Calculated properties

We ran DFT-PBEsol on HgBe₇S₅Se₃ (P3m1) and found that its hole conductivity effective mass (directional harmonic mean) is 0.697 m_0 and its optical transition energy (median) is 6.480 eV.